With transition-state theory on r²SCAN+rVV10, we obtain for the reaction PH2(tBu) → PH(tBu)* + H* (PH2(tBu) = (tert-butyl)phosphine) on amorphous HfO2 with 6.7 OH per nm² (1.19 nm² cell, gas at 10 Pa) (remark: this method missed its lab check on sticking probabilities; from a constrained structure, not a true saddle; one patch of a glass that a learned potential made; with estimated vibrations) a log10 of the forward prefactor in s⁻¹ at 250 °C, with the adsorbed state as the initial state of 12.2 and a log10(k/s⁻¹) from the adsorbed state at 250 °C of -5.8.